First-principles data

PBEsol ΔSCF on r²SCAN+rVV10 geometries gives an O atom (in C6O6W; bonded to C, and to Hf of the surface) of reacted W(CO)6 (turned into C6H2NO6W (with NH2 from the slab, on Hf)) on aminated monoclinic HfO2(001) (bridging NH2: 3.8 nm⁻², bridging OH: 3.8 nm⁻²) (coverage 0.95 per nm²) (remark: its lab check passed, but had no case like this; the surface is metastable, as it has a lower form; other products may be lower) a binding energy Eb of the oxygen 1s level with respect to the vacuum level of the surface without adsorbates (calibrated to one measured line) of 537.54 eV and an O 1s binding energy shift relative to the substrate peak of 2.72 eV.